Q: What does LDA give for ordered Mg0.5Cd0.25Zn0.25O (P4/mmm, no. 123) (remark: doubtful: the gap is so narrow that the bands may be crossed or inverted)?
A: The calculated band gap is 0.08 eV.

Task: estimate the PBEsol result for LaAs3O8 (Cm) (at 3 GPa).
Answer: calculated band gap 0.97 eV

Task: estimate the GW (G0W0@PBE) result for rubidium gold selenide (RbAuSe) (Cmcm, no. 63) (+3% [001]/[010] shear strain).
Answer: calculated band gap 2.95 eV

Task: estimate the PBEsol result for gold scandium chloride (AuScCl4) (C2/m, no. 12).
Answer: calculated band gap 1.04 eV